First-principles data

BaBi2O5 (space group Cmcm) / r²SCAN / magnetic moment per atom 0.00 μB per atom
Nd5Bi4Te (space group I4/m) / r²SCAN+rVV10 (remark: 4f moments left out) / magnetic moment per atom 0.00 μB per atom